Computed values

Task: estimate the r2SCAN meta-GGA result for tetragonal barium iron arsenide in #139 (-2.25% biaxial strain in the (110) plane) (remark: doubtful).
Answer: near-Fermi-level density of states (DOS, window half-width ≈ 0.2 eV) 0.591 states/eV per atom